Simulation summary

Formula	Case	Theory	Average V–O(oxo) bond length [Å]	Mean V–OH bond distance [Å]	Average number of H-bonds donated to outer-shell waters	Average number of HBs accepted from the outer solvating waters
[VO2(OH)2]⁻ dissolved in water	tetrahedral configuration, multiplicity 1	B3LYP-D4/C-PCM with 12 explicit outer waters	1.643	1.804	2	6.3